Computed values

| Crystal | Theory | Energy from the start [eV] |
|---|---|---|
| Si: the Si(001) surface with 2 P and 4 H added, structure 8387ed | PBEsol | -3.51 |